First-principles data

When ZnHfO3 in R-3c is calculated with PBE0 (remark: without LO-TO splitting), the highest phonon wavenumber at q = 0 (without LO–TO splitting) is 757 cm^-1.
When AlTaO4 (aluminium tantalate) in C2/m is calculated with DFT-r2SCAN (remark: without LO-TO splitting), the highest phonon wavenumber at q = 0 (without LO–TO splitting) is 954 cm^-1.
We ran r2SCAN+U on La2ZnNiO6 in R-3 (remark: without LO-TO splitting) and found that its highest phonon wavenumber at q = 0 (without LO–TO splitting) is 659 cm^-1.
We ran DFT-HSE06 on CdAlBiTe in R3m (remark: without LO-TO splitting) and found that its highest phonon wavenumber at q = 0 (without LO–TO splitting) is 301 cm^-1.